formula & space group & case & method & remark & result \\
\hline
gaseous SiClBrI2⁻ & - & doublet, anion of: bromochlorodiiodosilane & ωB97X-D3(BJ) & - & vibrational zero-point energy 0.111 eV; lowest harmonic vibrational frequency 48 cm^-1; ω_max (harmonic) 490 cm^-1 \\
bare Mo(110) & - & reaction Ru(tmm)(CO)3 → Ru(tmm)(CO)2* + CO* (Ru(tmm)(CO)3 = tricarbonyl(trimethylenemethane)ruthenium) at a full inhibitor layer of acetic acid (bound by AcOH → C2H3O* + O* + ½ H2; 3.9 per nm²), 1.54 nm² cell, gas at 10 Pa & transition-state theory on r2SCAN+rVV10 & not checked against measurements; from a constrained structure, not a true saddle; with estimated vibrations & log10(ν / s⁻¹) of the reaction out of the adsorbed state at 250 °C 10.8; log10 of the rate constant from the adsorbed state in s⁻¹ at 250 °C 2.9 \\
WZ Al0.86Sc0.14N(0001) between (0001)-oriented ruthenium plates with no voltage across them & - & hcp ruthenium contacts strained to fit a film 8 cation layers thick, ordered alloy with the less common cation in zigzag chains, sharp interfaces, single polarization domain & RPBE on r2SCAN+rVV10 geometries & the same calculation in HSE06 missed its lab check & φBn at the interface where P points from the electrode into the film 1.70 eV; n-type Schottky barrier with polarisation pointing towards the interface 2.01 eV; hole barrier height for polarization directed away from the interface 1.82 eV; p-type Schottky barrier with polarisation pointing towards the interface 1.51 eV \\
fcc Al Σ7 (321)[-111] symmetrical tilt boundary containing Cd & - & areal solute density 1/1.19 nm⁻² & GGA-PBEsol & the same calculation in r2SCAN missed its lab check & solute binding energy at the most stable site relative to a substitutional site in bulk Al, negative if bound -0.32 eV \\
trigonal Al3Ni2 & P-3m1 & Ni on the Al site, Al sublattice, 2d sites & RPBE + dilute-defect thermodynamics & not checked against measurements & E_f,eff (low T, stoichiometric composition) 2.23 eV \\
hexagonal GaN (gallium(III) nitride) & P63mc & shear displacement of 1/3[-12-10] across the (10-10) slip plane, cut between planes with d = 1.84 Å, hole carrier density 10×10²⁰ cm⁻³ & HSE06 on r2SCAN geometries & not checked against measurements & unstable stacking fault energy γ_usf with relaxation only normal to the slip plane 2542 mJ/m² \\
interfacial Zn in the Cu(111)/N-TiN(111) coincidence interface (N-terminated TiN) & - & one solute per 0.66 nm² of interface, lattice-matched at 4:3 surface cells with a 30° twist, mismatch strain of -2.4% and -2.4% taken up by TiN & GGA-PBEsol & the same calculation in r2SCAN missed its lab check; an idealized interface, with no sites tried inside the TiN & Rice-Wang embrittlement energy per solute atom, signed negative for embrittlers and positive for cohesion enhancers, solute ending up on the TiN fracture surface -0.64 eV \\
the reaction NH2N* → NH2* + N* on Ir(211) & - & - & rev-vdW-DF2 & not checked against measurements & reaction energy at infinite separation of the adsorbed species -1.56 eV \\
m-hafnium dioxide & - & Br atom occupying an O lattice site, Wyckoff position 4e, coordinated by 3 Hf and 1 O at an average distance of 2.19 Å & DD-RSH-CAM & a lower state may be missing; a further charge may be stable; this method missed its lab check & highest thermodynamically stable charge state 1 e; lowest stable defect charge state -1 e \\
electron-induced loss of a singly charged bromine cation from gas-phase SnBr3 leaving neutral SnBr2 and 2 free electrons & - & - & ωB97M-V//ωB97X-D3(BJ) & not checked against measurements & thermochemical threshold at 0 K 13.09 eV \\
amorphous In-Zn-O with In:Zn = 1:1 & - & O atom (neighbours Zn at 2.05 Å (which has 4 O), In at 2.11 Å (4 O), Zn at 2.14 Å (5 O), Zn at 2.14 Å (5 O); 2.36 Å from the defect) at an O vacancy holding one H (charge -1; as H on metal; the missing O was bonded to 3 In and 1 Zn; nearest metals In at 1.7 Å, In at 2.3 Å, In at 2.5 Å, In at 2.5 Å and Zn at 3.5 Å) & HSE06 ΔSCF on r2SCAN geometries & not checked against measurements; a learned potential made the glass; it may ionize in a larger cell; metals trap two of the electrons, and in HSE06 such forms are almost never as stable as charge +1; without the cell's charged background, about 0.2 eV higher per unit of positive charge & O 1s XPS binding energy shift vs. the mean over O atoms in the defect-free film -1.53 eV \\
alpha-quartz silicon dioxide & - & Br atom occupying an O lattice site, charge +1, atom: Si with 3 O at 1.58 to 1.59 Å and 1 Br at 2.30 Å, 2.3 Å from the defect & r2SCAN ΔSCF & such values missed their lab check; the frozen core may make Si's shifts 10 to 20% too large & Si 2p core-level shift relative to the perfect crystal 1.40 eV; Si 2p initial-state CLS vs. defect-free bulk 1.75 eV; ΔEB(Si 2p) due to final-state effects (vs. the pristine host) -0.35 eV \\
otherwise H-covered Si(001)-2×1 & - & reaction SiH3Cl(g) → SiH2Cl* + H* (dissociative adsorption; SiH2Cl goes to the Ge atom and H to the Si atom) at the two atoms of one dimer (bare Si and bare Ge), 2.36 nm² cell & transition-state theory on ωB97M-V//r2SCAN+rVV10 with a CCSD(T) cluster correction & r2SCAN+rVV10 missed its lab check on barriers & log rate (base 10, s⁻¹ per free site) with the gas at 1 Torr as the initial state, at 400 °C 2.4; log rate (base 10, s⁻¹ per free site) with the gas at 1 Torr as the initial state, at 600 °C 2.3; log rate (base 10, s⁻¹ per free site) with the gas at 1 Torr as the initial state, at 800 °C 2.3; log rate (base 10, s⁻¹ per free site) with the gas at 1 Torr as the initial state, at 1000 °C 2.3; log10[k(400 °C)/s⁻¹], starting from the adsorbed state 10.4; log10[k(600 °C)/s⁻¹], starting from the adsorbed state 10.9 \\
stack of Al2O3 on In0.5Ga0.5As(110) & - & interface 2, the lower (110) face of In0.5Ga0.5As against Al2O3 & TASK & one small model of the interface; the alloy is an ordered stand-in; the same calculation in HSE06 missed its lab check & ΔEv (In0.5Ga0.5As VBM − a-Al2O3 VBM) 2.85 eV; conduction band offset, EC(a-Al2O3) − EC(In0.5Ga0.5As) 2.44 eV \\
scission of surface-bound CF3CO into surface-bound CF3 and CO on Rh(111) predosed with I to 4.0 atoms/nm² & - & A = 1.01 nm² & harmonic transition-state theory on optB88-vdW//rev-vdW-DF2 & the same calculation in rev-vdW-DF2 missed its lab check on clean surfaces' barriers & 200 °C forward rate constant, log10(k/s⁻¹) -1.6; 300 °C forward rate constant, log10(k/s⁻¹) 1.0; 400 °C forward rate constant, log10(k/s⁻¹) 2.9; log10 of the reverse rate constant in s⁻¹ at 300 °C, per site at unit coverages -8.1 \\
amorphous In-Ga-Zn oxide (In:Ga:Zn = 2:1:1) & - & Ga atom (bonded to 5 O; 3.15 Å from the defect) at an O vacancy holding two H (charge +2; as one H on metal and a hydroxyl; the missing O was bonded to 3 In; nearest metals In at 1.9 Å, In at 2.1 Å, In at 2.3 Å, In at 3.1 Å and Ga at 3.3 Å) & r²SCAN & not checked against measurements; a learned potential made the glass; without the cell's charged background, about 0.2 eV higher per unit of positive charge; with the core hole its sign may differ & Ga 1s BE shift (initial state only) vs. mean Ga BE of the defect-free film 0.33 eV; initial-state Ga 1s core-level binding energy shift relative to the same atom in the defect-free structure 0.13 eV \\
the reaction C2H6* → C2H5* + H* on Al-terminated RuAl(100) & - & - & harmonic transition-state theory on rev-vdW-DF2 & this method missed its lab check on barriers & 200 °C forward rate constant, log10(k/s⁻¹) -2.4; 300 °C forward rate constant, log10(k/s⁻¹) -0.1; 400 °C forward rate constant, log10(k/s⁻¹) 1.5; log10 of the reverse rate constant in s⁻¹ at 300 °C, per site at unit coverages 1.0; log₁₀ of the surface reaction probability per collision from the gas phase at 300 °C -12.2 \\
bare TiN(100) & - & surface Ti atom (bonded to 5 N, and to O of the adsorbate; 0.1 Å below the adsorbate-free surface's top heavy atom; one of 2 alike) beside intact adsorbed tBuCOOH, coverage 0.86 per nm² & RPBE ΔSCF on r2SCAN+rVV10 geometries & its lab check passed, but had no case like this; at best metastable, as a reacted form is lower & Ti 2p3/2 binding energy shift relative to the substrate peak 0.07 eV \\
a parallel bilayer of H-WTe2 on H-MoTe2 in AbA AbA stacking & - & sites lettered from the bottom, anions in capitals, strained to a common lattice & optB86b-vdW & not checked against measurements & Δφ (electrostatic potential in vacuum, above minus below) 20.9 mV \\
N_O defect in a-In-Ga-Zn-O with a cation ratio of In:Ga:Zn = 1:4:1 & - & O site originally coordinated by three Ga atoms at 1.80, 1.81 and 2.03 Å & HISS & a learned potential made the glass; not checked against measurements, and a related check on crystals missed; one site in one model & ΔE_rxn of O vacancy filling (½N2 reference, charge 0 → -1, EF = EC, negative when favored) 0.51 eV; ΔE_rxn of O vacancy filling (½N2 reference, charge +2 → -1, EF = EC, negative when favored) -2.80 eV \\
gas-phase reaction [GaCl2(NEt2)]2 → 2 GaCl2(NEt2) & - & - & a collision-limit estimate on ωB97M(2)//PBE0-D3(BJ) & not checked against measurements & common logarithm of an upper bound on the high-pressure-limit rate constant in s⁻¹ at 200 °C -5.6; common logarithm of an upper bound on the high-pressure-limit rate constant in s⁻¹ at 300 °C -1.0; common logarithm of an upper bound on the high-pressure-limit rate constant in s⁻¹ at 400 °C 2.1 \\
Nb(110) with a terrace Cl coverage of 3.3 nm⁻² & - & etch step *NbCl4 + *Cl → NbCl5(g) (the Nb is an adatom, and takes Cl from the terrace), cell area 1.23 nm² & r2SCAN+rVV10 & not checked against measurements; its electronic state is in doubt & ΔE_rxn with the product adsorbed in its lowest-energy form found 1.13 eV; desorption energy of the gaseous product relative to its most stable adsorbed state found 6.34 eV \\
freestanding Hf0.5Zr0.5O2 membrane with (111) faces and 5 cation layers, derived from the polar oIII polymorph (Pca2_1) & - & polar along c, Hf and Zr ordered in alternate layers, after adsorption of 3 H2O on each face of the 45 Å² cell & one-shot HSE06 on r2SCAN+rVV10 orbitals and geometries & not checked against measurements; sensitive to the arrangement of H; the k-mesh can miss a band edge & Eea relative to the bulk conduction-band edge (positively polarised face) 0.64 eV; electron affinity (EA) based on the bulk conduction band edge, on the face with negative polarisation charge 2.44 eV \\
Nb(CH3)3Cl2(ads) → Nb(CH3)2Cl2(ads) + CH3(ads) on NbSi2(10-12) with Si termination & - & - & RPBE//rev-vdW-DF2 & - & ETS − E(gas-phase reactant) 0.56 eV \\
an extra Cu atom in organosilicate glass (SiCOH) with one methyl group to each Si & - & charge 0, mean over cells' lowest sites & DD-PBE0 on r2SCAN geometries & not checked against measurements; the glass is a bond-switching model & E_sol (ref. free Cu atom) 0.37 eV \\
tetragonal Sn2Zn2Ba & P4/nmm & relaxed using the r2SCAN functional & HSE06 + Boltzmann transport with a constant relaxation time & the same calculation in r2SCAN missed its lab check on Hall coefficients for a constant mean free path; may not be converged; so anisotropic that a polycrystal's value can lie far from the mean & normal Hall coefficient at 295 K (low field along a, negative for n-type conduction) 3.67 ×10⁻¹⁰ m³/C; low-field ordinary Hall coefficient RH at 295 K for B ∥ c 0.669 ×10⁻¹⁰ m³/C; orientation-averaged normal Hall coefficient at 295 K (low field, negative for n-type conduction) 2.67 ×10⁻¹⁰ m³/C \\
IrSi(011) slab with one Sn atom substituted at the Ir site 0.8 Å below its Si-terminated surface & - & shortest axis b, longest axis c, tin relaxes out of the lattice site & rev-vdW-DF2 & - & Sn height above the topmost atoms of the clean surface 0.86 Å; shift of Sn from its lattice site 1.81 Å; minimum Sn–Ir interatomic distance 2.71 Å; minimum Sn–Si interatomic distance 2.88 Å; partial charge on Sn from Bader analysis 0.55 e; max. host atom displacement 0.29 Å \\
gas-phase ion-pair formation e⁻ + SnMe3(O2CH) → SnMe2(O2CH)⁺ + CH3⁻ + e⁻ & - & - & r2SCAN-D4//ωB97X-D3(BJ) & not checked against measurements & thermochemical threshold at 0 K 9.03 eV \\
I⁻ + CoI⁺ ion-pair channel of gas-phase CoI2 under electron impact & - & - & CCSD(T)//ωB97X-D3(BJ) & not checked against measurements & thermochemical threshold at 0 K 8.31 eV \\
fluorinated β-Ga2O3(010), with 11.6 F per nm² & - & ligand transfer F* + HCOOH → HCOO* + HF, which hands HCOO to a top Ga atom (originally bonded to 3 F and 2 O), 1.37 nm² cell & r2SCAN+rVV10 & the saddle may be that of another motion; the surface is metastable, as it has a lower form & ZPVE correction to the activation barrier from the adsorbed state -0.11 eV; ZPE correction to the transition-state energy (vs. separated reactants) -0.03 eV \\
β-Si3N4 & P63/m & interstitial Ti & HSE & a lower state may be missing; this method missed its lab check & highest thermodynamically stable charge state 2 e \\
single missing O atom in a stack of amorphous SiO2 between two TiN(001) electrodes with 1.7 further O atoms per nm² & - & mixed Si/Ti site (1 Si, 1 Ti), 1.9 Å from the electrode's outermost plane at interface 2, 8.6×10¹³ cm⁻² & HSE & one site in one model; not checked against measurements & defect formation energy, EF set by the metal electrode, μ from the total energy of the O2 molecule 4.99 eV; scavenging reaction energy, this site's O to an inner N site of the electrode with the N pushed interface-ward or into the interface, negative if favorable 3.42 eV; E_scav(O), this site → pre-existing V_N in the electrode (negative = exothermic) 0.85 eV; interface segregation energy of O from this site, nearer interface (negative if favourable) 0.75 eV \\